DFT results

Zn4OS3 [P-43m, no. 215]
functional: r²SCAN
frequency of the strongest IR mode: 280 cm^-1
absolute infrared intensity of the most intense band: 2068 km/mol
total intensity of the IR-active modes: 3003 km/mol
maximum polar LO phonon wavenumber: 437 cm^-1

distorted-rutile niobium(IV) oxide [I41/a, no. 88], holes
functional: r2SCAN + spin-orbit coupling
remark: The undoped crystal's own electrons and holes change the coefficient by 10 μV/K or more up to 10¹⁹ per cm³ at 600 K and up to 10²⁰ at 900 K, and the second set's often at heavier doping and lower temperature too. Those values, of which some even have their sign reversed, hang on the gap, and on giving electrons and holes the same relaxation time. r2SCAN usually makes a gap too narrow. HSE06 gives these bands a gap of 1.49 eV; The holes are so heavy that they may hop rather than move in bands, which the calculation assumes
S at carrier concentration 1e+18 cm⁻³ and T = 600 K: -97 μV K⁻¹
S at carrier concentration 1e+19 cm⁻³ and T = 600 K: 560 μV K⁻¹
S at carrier concentration 1e+20 cm⁻³ and T = 600 K: 436 μV K⁻¹
S at carrier concentration 1e+21 cm⁻³ and T = 600 K: 244 μV K⁻¹

vysotskite (PdS) [P42/m], at 300 K
functional: r²SCAN
percentage ratio of third-order to harmonic forces under classical thermal sampling: 15
percentage share of four-phonon interactions in the scattering of heat-conducting phonons: 13
wave-like tunneling share of κL in percent: 1

NaSi2N3 [Cmc21, no. 36]
functional: r²SCAN
upper limit of the energy barrier to polarisation reversal: 351 meV/atom
upper bound on the ideal switching field: 177 MV/cm
energy of the nonpolar reference structure relative to the polar phase: 351 meV/atom

Ni2GaSe2S [Cc, no. 9]
functional: r²SCAN
rms displacement of Se along the a axis at 298 K: 0.095 angstrom
rms vibrational amplitude of Se in the b direction at 298 K: 0.094 angstrom
root-mean-square displacement of selenium along the c axis at 298 K: 0.094 angstrom
rms displacement of S along the a axis at 298 K: 0.102 angstrom
rms vibrational amplitude of S in the b direction at 298 K: 0.097 angstrom
root-mean-square displacement of sulfur along the c axis at 298 K: 0.101 angstrom

BaZnTi2O6 [C2/c, no. 15]
functional: r²SCAN
electronic dielectric constant: 3.77
ionic dielectric constant ε_ion: 9.98
index of refraction: 1.94
optical birefringence: 0.079
reflectance R (hν < Eg): 0.103
electronic polarisability: 17.7 Å³ per formula unit

LaRhGe3 [I4mm, no. 107]
functional: r²SCAN
resistivity at room temperature with current parallel to a: 26 μΩ-cm
electrical resistivity along the c axis at room temperature: 23 μΩ-cm

Tl3Sc3PaS8 [R-3m, no. 166]
functional: r2SCAN+rVV10
root-mean-square displacement of sulfur along the c axis at 298 K: 0.105 angstrom
rms thermal displacement of S atoms normal to the c axis at 298 K: 0.096 angstrom